Compound	Space group	System	Method	Net magnetic moment [μB/atom]
Fe₂Co intermetallic	-	(010)-oriented slab, ~8 Å thick ({110} of the parent cubic lattice), outermost Fe replaced by Al	GGA-PBE	1.22
CrTaO4	Pmn21	(100) surface, 6.1 Å film	WC	0.50